DFT results

V5WSi2 (P-4m2) by r²SCAN => mean atomic volume 13.1 Å³ per atom
Ir2AlSb3Te2 (Pc) by r²SCAN => mean atomic volume 24.8 Å³ per atom
Sr7Mn4O15 (I4/mmm) by Boltzmann equation in r2SCAN+U (remark: without scattering by spins) => r2SCAN+U direction-averaged lattice thermal conductivity κL at 300 K 8.29 W/m·K
LiMgHfB6 (P-6m2) by r²SCAN => mean atomic volume 9.4 Å³ per atom